Computed values

A surface Hf atom (bonded to 6 O, and to F of the adsorbate; 1.9 Å below the adsorbate-free surface's top heavy atom) beside intact adsorbed CH2F2 on hydroxylated (-111) face of monoclinic-phase HfO2 bearing 2.3 terminal and 2.3 bridging OH groups per square nanometer (coverage 0.76 per nm²) was studied in r2SCAN on r2SCAN+rVV10 geometries, where its Bader charge of Hf (ground state) equals 2.65 e and its Bader charge of Hf (with the core hole, counting its charge) equals 2.80 e.